First-principles data

SrMgZn2Ge2 in P-3m1, (11-20) surface, t_film = 6.4 Å by LDA → electron work function 3.91 eV
Y2Ga2Se in R-3m, (11-20) surface, t_film = 8.2 Å by rSCAN → electron work function 3.79 eV